Simulation summary

Ba2 Ca1 Zn1 (space group P4/mmm) was studied in DFT (r2SCAN), where its magnetic moment equals 0.03 μB per atom.
Within DFT (r2SCAN), Fe3 Ni1 Pd12 (space group P4/mmm) is found to have a magnetic moment of 0.96 μB per atom.
Mn8 Sc1 Zr3 (space group Cm) was studied in DFT (r2SCAN), where its magnetic moment equals 0.39 μB per atom.
I8 Na3 Pu1 Tl3 (space group R-3m) was studied in r2SCAN+U, where its magnetic moment equals 0.40 μB per atom.
Within DFT (r2SCAN), Mg1 Ru4 Ta3 (space group Pmmm) is found to have a magnetic moment of 0.01 μB per atom.
Within DFT (r2SCAN), Ir1 Mn1 V1 Zn1 (space group F-43m) is found to have a magnetic moment of 0.56 μB per atom.
Sc5 Sn3 Zr1 (space group P63/mcm) was studied in DFT (r2SCAN), where its magnetic moment equals 0.44 μB per atom.
Within DFT (r2SCAN), Ce4 S12 Si3 (space group R3c) is found to have a magnetic moment of 0.21 μB per atom.
Within DFT (r2SCAN), Mn3 Pt4 Zn1 (space group Pmmm) is found to have a magnetic moment of 0.60 μB per atom.
Within DFT (r2SCAN), Fe2 S2 Y5 (space group Cmcm) is found to have a magnetic moment of 0.00 μB per atom.
Within DFT (r2SCAN), La3 Zn2 (space group I4/mmm) is found to have a magnetic moment of 0.10 μB per atom.
C34H28Cl4Cu2N2O8 (space group P-1) was studied in r2SCAN+rVV10, where its magnetic moment equals 0.00 μB per atom.